Calculated properties

| Crystal | Space group | Case | Functional | Remark | Result |
|---|---|---|---|---|---|
| CH3CHCH2 adsorbed on Si-terminated PtSi(011) (axes b < a < c) | - | - | r2SCAN+rVV10//rev-vdW-DF2 | the same calculation in rev-vdW-DF2 missed its lab check | binding energy to the surface (negative if bound) -2.05 eV; E_f (vs. CH4(g), H2(g)) 1.11 eV |
| amorphous InGaZnO_x (In/Ga/Zn molar ratio 1/2/1) | - | O atom (neighbours Ga at 1.83 Å (which has 4 O), Ga at 1.85 Å (4 O), In at 2.32 Å (6 O)), defect-free, quenched sample 4 | DFT-r2SCAN | not checked against measurements; a learned potential made the glass | initial-state O 1s core-level shift (CLS) from the mean O binding energy in the defect-free film 0.11 eV |
| gas-phase reaction TaF3(OH)2 → TaF3(OH) + OH | - | - | a collision-limit estimate on ωB97M(2)//PBE0-D3(BJ) | not checked against measurements | log10 of the upper limit to the high-pressure-limit rate constant (s⁻¹) at 200 °C -34.8; log10 of the upper limit to the high-pressure-limit rate constant (s⁻¹) at 300 °C -25.5; log10 of the upper limit to the high-pressure-limit rate constant (s⁻¹) at 400 °C -19.0 |
| a-SiO2 surface with OH coverage of 4.1 nm⁻² | - | etch step (*O)3SiF + FNO(g) → (*O)2SiF2 + *ONO (FNO breaking the Si-O back bond), at the Si that starts bonded to F at 1.58, O at 1.60, O at 1.61 and O at 1.63 Å, whose 1.60 Å bond breaks, 1.45 nm² cell | transition-state theory on HSE06-D3(BJ)//r2SCAN+rVV10 | r2SCAN+rVV10 missed its lab check on barriers; a lower path may exist; one patch of a glass that a learned potential made; one site of one small amorphous model; the reference surface relaxed to a lower form; the surface is metastable, as it has a lower form | log10 reaction rate (s⁻¹ per free site, from gas, 1 Torr, 25 °C) -3.7; log10 reaction rate (s⁻¹ per free site, from gas, 1 Torr, 250 °C) -1.5; log10 reaction rate (s⁻¹ per free site, from gas, 1 Torr, 600 °C) -0.2; log10 of the elementary-step rate constant in s⁻¹ from the adsorbed state at T = 25 °C 1.0; log10 of the elementary-step rate constant in s⁻¹ from the adsorbed state at T = 250 °C 5.4; log10 of the elementary-step rate constant in s⁻¹ from the adsorbed state at T = 600 °C 7.7 |
| Si–O bond cleavage in Si(OSiH3)2F-OSiH3 (a cluster model of SiO2) by aqueous F⁻ in the presence of NH4⁺ | - | 3 further explicit waters, etchant at 1 mol/L, its parts already together, associative path | LC-ωPBE-D3(BJ)/SMD//B3LYP-D4 | this method missed its lab check | reactant-complex free energy at 25 °C, referenced to the free reactants 17.8 kJ/mol; Gibbs free energy of the first transition state (Si-F bond formation) relative to the separated reactants at 25 °C 31.4 kJ/mol; Gibbs free energy of the first intermediate (adduct) relative to the separated reactants at 25 °C 11.0 kJ/mol; Gibbs free energy of TS2 (Si–O bond formation) relative to the separated reactants at 25 °C 46.4 kJ/mol; Gibbs free energy of the second intermediate (adduct) relative to the separated reactants at 25 °C 38.2 kJ/mol; relative free energy of TS3 (3 H transfers, 25 °C, isolated reactants = 0) 71.1 kJ/mol |
| substitutional Al on the Hf site at the 90° head-to-tail (011) domain wall of orthorhombic Pca2_1 HfO2 | - | a twin that exchanges b and c, by the operation (a,c,b), charge -1, defect at (0.5, 0.5, 0) of the non-polar parent's cell, one defect per 74 Å² of wall | PBEsol on r2SCAN+rVV10 geometries | not checked against measurements; the two domains differ here, though by symmetry they shouldn't; the periodic cell distorts the wall's potential step; the wall slides freely from some places; the wall is held partway through a step, so it depends on the defects' spacing; uncorrected for its images' field, which can attract the wall | energy of attraction between the defect and the domain wall (negative if they repel) 0.177 eV |
| gaseous Pt(C5Me5)Me3 | - | - | ωB97M-V//PBE0-D3(BJ) | - | multiplicity (2S + 1) of the ground state 1 |
| wurtzite AlN doped with 33.3% Gd on the cation sites | - | stress-free, one quasi-random Al32Gd16N48 cell, single domain | DFT-HSE06 | not checked against measurements | piezoelectric coefficient e33 1.82 C/m²; piezoelectric coefficient e31 -0.78 C/m²; piezoelectric coefficient e15 -0.43 C/m²; thin-film piezoelectric stress constant e31,f (clamped) -1.69 C/m² |
| Langmuir–Hinshelwood step cyclo[C(CHCH)CCHCHCH](a) + O(a) → cyclo[C(CCH)CCHCHCH](a) + OH(a) over Rh(211) | - | - | harmonic transition-state theory on optB88-vdW//rev-vdW-DF2 | the same calculation in rev-vdW-DF2 missed its lab check on barriers | log10 of the forward rate constant in s⁻¹ at 200 °C, per site at unit coverages -0.2; log10 of the forward rate constant in s⁻¹ at 300 °C, per site at unit coverages 2.2; log10 of the forward rate constant in s⁻¹ at 400 °C, per site at unit coverages 3.9; log10 of the reverse reaction rate per site in s⁻¹ at unit coverages and 300 °C -0.5 |
| elementary step CH2CHCH* + * → CHCHCH* + H* on tetragonal WSi2(112) with Si termination | - | - | harmonic transition-state theory on rev-vdW-DF2 | this method missed its lab check on barriers | base-10 logarithm of the forward reaction rate constant in s⁻¹ at 200 °C -1.5; base-10 logarithm of the forward reaction rate constant in s⁻¹ at 300 °C 1.1; base-10 logarithm of the forward reaction rate constant in s⁻¹ at 400 °C 2.9; log10 of the reverse reaction rate per site in s⁻¹ at unit coverages and 300 °C 1.4 |
| gaseous SrCl2 | - | - | PBE0-D3(BJ) | - | Sr-L bond length (L bound through Cl) 2.598 Å; IAO atomic charge at the Sr centre 1.85 e; Bader charge of the central Sr atom 1.65 e |
| polar dissociation of an isolated RuF(OH) molecule to RuF⁺ and OH⁻ by electron impact | - | - | ωB97M-V//ωB97X-D3(BJ) | not checked against measurements | thermodynamic energy threshold E_thr at 0 K 10.54 eV |
| gaseous RhBr(CO)2 | - | name: bromodicarbonylrhodium | CCSD(T)//ωB97X-D3(BJ) | not checked against measurements | first vertical ionization energy 9.49 eV; first adiabatic ionization energy 9.22 eV; vertical electron affinity (VEA) 1.85 eV; EA_ad 2.37 eV; vertical detachment energy of the anion 2.83 eV |
| W(110)-supported Nb6 cluster | - | lowest form found, unreacted with the surface | RPBE | the same calculation in r2SCAN+rVV10 missed its lab check | energy gain per atom on clustering of isolated adatoms (positive if clustering is favorable) 0.45 eV; single-atom removal energy, referenced to an isolated adatom on the surface 0.78 eV; energy per metal atom referenced to the bulk phase of the metal -0.05 eV; cluster binding energy per atom with respect to atoms in vacuum (> 0 if bound) 6.43 eV; dissociation energy into adsorbed 4-atom and 2-atom clusters 0.75 eV; dissociation energy into adsorbed 3-atom and 3-atom clusters 0.83 eV |
| aqueous conversion of [Ti(OH)4(H2O)2] and C2H2O4 into [Ti(C2O4)(OH)2(H2O)2] with elimination of 2 H2O | - | ligand, in any protonation state: oxalate | LC-ωPBE-D3(BJ)/SMD//B3LYP-D4 with no outer waters | not checked against measurements, and ωB97M-V/SMD's mean absolute error on binding constants is 8.1 log units | logarithm of the equilibrium constant (log_10 K) at 25 °C 14.8 |
| Zr2Ir | I4/mcm | r2SCAN structure | r2SCAN + Boltzmann transport with a constant mean free path | this method missed its lab check; the lattice has imaginary phonons at 295 K in one or more functionals; the mean Hall coefficient's sign depends on the scattering that is assumed; the bands' parts of the mean Hall coefficient nearly cancel, so unequal scattering could change even its sign | ordinary R_H (B ∥ a, B → 0, 295 K) -0.224 ×10⁻¹⁰ m³/C; normal Hall coefficient at 295 K in a weak magnetic field parallel to c (negative for n-type conduction) -1.86 ×10⁻¹⁰ m³/C; directionally averaged low-field Hall coefficient R_0 at T = 295 K -0.770 ×10⁻¹⁰ m³/C |